Computed values

At the DFT-PBEsol level, Au3Ag2In in P-6m2 shows a near-Fermi-level density of states (DOS, window half-width ≈ 0.4 eV) of 0.305 states/eV per atom. According to DFT-HSE06, GaAlTe3 in Cc has a theoretical VBM–CBM gap of 1.42 eV. According to DFT-HSE06, the neutral point defect Bi_i in CuHf2Bi3 in P-4m2 (24-atom host supercell, chemical potentials taken from the elemental phases) (remark: doubtful: it includes the strain energy of another functional's geometry) has an E_f of 0.77 eV. According to DFT-HSE06, the point defect Br_Se in SnSe in I4/mmm (sublattice concentration 1/18) has a ΔE_sub of 0.29 eV.